Simulation summary

We ran r2SCAN on SrPdIn (space group Pnma) and found that its density of states within about 0.4 eV of the Fermi level is 0.496 states/eV per atom. When HfZr5N6 (space group P-62m) is calculated with r2SCAN+D3(BJ), the density of states within about 0.4 eV of the Fermi level is 0.550 states/eV per atom. When NbPtS$_{2}$TeSe (space group P1) (P1 order with 80% unlike pairs) is calculated with rev-vdW-DF2, the density of states within about 0.4 eV of the Fermi level is 0.509 states/eV per atom. When ZrIrCuAl (space group P$\bar{4}$3m) is calculated with WC, the density of states within about 0.4 eV of the Fermi level is 0.580 states/eV per atom. We ran MS-PBEl on Y$_{2}$Cu$_{4}$As$_{5}$ (space group I4/mmm) (+1.6% uniaxial strain along [110], other dimensions held) and found that its density of states within about 0.4 eV of the Fermi level is 0.300 states/eV per atom. When Hf$_{6}$PdSn (space group P3) is calculated with HSEsol, the density of states within about 0.4 eV of the Fermi level is 0.648 states/eV per atom. When V$_{2}$Sn$_{3}$S$_{6}$Se$_{4}$ (space group P3m1) (+2% uniaxial strain along [11-20]) is calculated with r2SCAN+D3(BJ) (remark: doubtful: the cells may differ in a second way, such as a distortion that only some of them made, so their differences needn't come from the stated change), the density of states within about 0.4 eV of the Fermi level is 0.267 states/eV per atom. We ran LDA on Mn$_{4}$SnSe$_{8}$ (space group R$\bar{3}$m) (no spin) and found that its density of states within about 0.4 eV of the Fermi level is 1.571 states/eV per atom. When In$_{12}$C$_{2}$P$_{3}$N (space group P1) (+1.2% biaxial strain in the (001) plane) is calculated with r2SCAN, the density of states within about 0.4 eV of the Fermi level is 0.246 states/eV per atom, the energy relative to the unstrained cell is 1.540 meV/atom and the mean in-plane stress, positive in tension is 1.026 GPa. When Fe$_{3}$Ir$_{2}$PdNi$_{6}$ (space group Pmm2) is calculated with HSE12s (remark: doubtful: the cell isn't fully relaxed), the density of states within about 0.4 eV of the Fermi level is 0.338 states/eV per atom, the spin polarisation near the Fermi level is -31.76 % and the largest spin moment on one atom is 3.808 μB. We ran r2SCAN on Ni8CuAu3 (space group P-6m2) (at 6 GPa) and found that its density of states within about 0.4 eV of the Fermi level is 1.159 states/eV per atom, its spin polarisation near the Fermi level is -68.24 % and its largest spin moment on one atom is 0.681 μB. When Pb$_{3}$CdSe$_{4}$ (space group P4/mmm) (P4mm order) is calculated with PBEsol, the density of states within about 0.4 eV of the Fermi level is 0.062 states/eV per atom and the energy relative to the P4/mmm order is -0.001 meV/atom. We ran HSE06 on Zr$_{5}$Se$_{8}$Te$_{2}$ (space group P3m1) (-3% biaxial strain in the (0001) plane) and found that its density of states within about 0.4 eV of the Fermi level is 0.162 states/eV per atom. When TiAl2 (space group I41/amd) (-1.5% biaxial strain in the (001) plane) is calculated with r2SCAN, the density of states within about 0.4 eV of the Fermi level is 0.417 states/eV per atom, the energy relative to the unstrained cell is 6.175 meV/atom and the mean in-plane stress, positive in tension is -4.068 GPa. We ran PBEsol on Pd$_{3}$Pt$_{3}$Ge$_{8}$ (space group P2/m) (P2/m order with 100% unlike pairs) and found that its density of states within about 0.4 eV of the Fermi level is 0.347 states/eV per atom. We ran r2SCAN-L on Ta8Ru3Zn (space group P4/mmm) and found that its density of states within about 0.4 eV of the Fermi level is 0.753 states/eV per atom. We ran rev-vdW-DF2 on W2V2STe7 (space group P3m1) and found that its density of states within about 0.4 eV of the Fermi level is 0.424 states/eV per atom, its spin polarisation near the Fermi level is -6.00 % and its largest spin moment on one atom is 0.827 μB. We ran rMS-RPBEl on Hf$_{2}$TaCo$_{9}$ (space group R$\bar{3}$m) (+1.5% biaxial strain in the (0001) plane) and found that its density of states within about 0.4 eV of the Fermi level is 1.376 states/eV per atom. We ran PBEsol on tongbaite (chrome carbide) (at 1.5 GPa) and found that its density of states within about 0.4 eV of the Fermi level is 0.678 states/eV per atom. We ran optB88-vdW on BaAg2IrF8 (space group P2/m) and found that its density of states within about 0.4 eV of the Fermi level is 0.515 states/eV per atom, its spin polarisation near the Fermi level is -30.59 % and its largest spin moment on one atom is 0.538 μB. We ran LDA on ZrPd$_{2}$Si$_{3}$ (space group I4/mmm) and found that its density of states within about 0.4 eV of the Fermi level is 0.352 states/eV per atom. When Nb6MoCu5 (space group Immm) is calculated with LDA, the density of states within about 0.4 eV of the Fermi level is 0.807 states/eV per atom. When V$_{3}$RuNi$_{3}$Si$_{5}$ (space group R3m) is calculated with r2SCAN, the density of states within about 0.4 eV of the Fermi level is 0.460 states/eV per atom, the spin polarisation near the Fermi level is 3.80 % and the largest spin moment on one atom is 0.932 μB. We ran PBEsol on Mn$_{2}$Pd$_{4}$InSn (space group R$\bar{3}$m) (spins alternating (0001) planes) and found that its density of states within about 0.4 eV of the Fermi level is 0.473 states/eV per atom, its largest spin moment on one atom is 3.882 μB and its energy relative to the ferromagnetic start is 17.76 meV per Mn atom. When Zr$_{2}$PdAuGa$_{2}$ (space group P$\bar{3}$m1) (P-3m1 order with 25% unlike pairs) is calculated with vdW-DF-cx, the density of states within about 0.4 eV of the Fermi level is 0.551 states/eV per atom. We ran PBEsol on Sc$_{4}$SiGe$_{3}$ (space group P$\bar{1}$) (P-1 order with 25% unlike pairs) and found that its density of states within about 0.4 eV of the Fermi level is 0.516 states/eV per atom and its energy relative to the Cm order is -1.715 meV/atom. When UPt$_{2}$In (space group I4/mmm) (+3% biaxial strain in the (001) plane) is calculated with OFR2, the density of states within about 0.4 eV of the Fermi level is 1.262 states/eV per atom and the largest spin moment on one atom is 1.901 μB. We ran r2SCAN on Nb$_{6}$Ti$_{7}$ (space group R$\bar{3}$m) (on the lattice of Nb6Mn7) and found that its density of states within about 0.4 eV of the Fermi level is 0.922 states/eV per atom. When ScHf$_{3}$Co$_{8}$ (space group R3m) is calculated with LAK, the density of states within about 0.4 eV of the Fermi level is 1.259 states/eV per atom. When WPo$_{3}$Se$_{8}$ (space group R$\bar{3}$m) is calculated with rMS-RPBEl (remark: doubtful: the average over energy may be far from the value at the Fermi level itself, and can even change the other way), the density of states within about 0.4 eV of the Fermi level is 0.362 states/eV per atom. When Zn4CuCaBaGe3 (space group P-4m2) is calculated with HSEsol, the density of states within about 0.4 eV of the Fermi level is 0.263 states/eV per atom. When Cu$_{9}$In$_{2}$Ge (space group P4/mmm) (-1% biaxial strain in the (110) plane) is calculated with LDA, the density of states within about 0.4 eV of the Fermi level is 0.294 states/eV per atom, the energy relative to the unstrained cell is 2.072 meV/atom and the mean in-plane stress, positive in tension is -2.605 GPa.